Simulation summary

Formula & Case & Functional & Remark & Result \\
\hline
Si4O5N2 on Si(001) & Si dangling bond (backed by three Si, a model of the Pb1 centre) with added Cl near the interface, 1.1 Å into the Si from interface 2 & r2SCAN meta-GGA & one site in one model; shallow levels aren't counted; a lower structure may be missing & stable defect charge state q from VBM to CBM of Si 0.00 e \\
180° ferroelectric domain wall parallel to (110) in the polar orthorhombic (Pca2_1) phase of HfO2 & a twin that exchanges a and b, by the operation (b,a,-c) & r2SCAN meta-GGA & not checked against measurements & DW energy 536.4 mJ/m²; rigid-wall hopping barrier for one step, O staying in its cation tetrahedron 113.0 mJ/m²; polarization step across the wall, oxygen staying in its cation tetrahedron 104.2 μC/cm2 \\
thermal ALD of PtSi on Si-terminated PtSi(011) (b < a < c setting) using PtCl2(CO)2 followed by SiH3Cl & doses: 10 Pa for 2 s then 100 Pa for 10 s, with 5 s purges & a mean-field microkinetic model on optB88-vdW//rev-vdW-DF2 (worse than guessing on published processes) & this model missed its lab check; growth from the precursor alone may be false; the model has no sink for the precursor's carbon, so any that stays limits growth; no sign that the precursor is stable; some by-products' volatility is assumed; saturation is unsure, as dense layers rebuild the surface; a dose's limit may be the assumed depth at some temperatures & maximum deposition temperature within the ALD window, scanned from 50 to 400 °C 400 °C \\
a free-standing (001) film of 8 cation layers cut from non-polar orthorhombic (Pbcn) ZrO2 & indexed on a 5.0 × 5.6 × 5.2 Å cell, bare & r2SCAN+rVV10 & not checked against measurements; the Pbcn crystal isn't quite a minimum; the film left that phase as it relaxed, and what it became depends on the search & ⟨q_Bader⟩ of cations in cation layer 1 (surface layer = 1, average of both faces) 2.58 e; ⟨q_Bader⟩ of cations in cation layer 2 (surface layer = 1, average of both faces) 2.66 e; ⟨q_Bader⟩ of cations in cation layer 3 (surface layer = 1, average of both faces) 2.67 e; ⟨q_Bader⟩ of cations in cation layer 4 (surface layer = 1, average of both faces) 2.67 e \\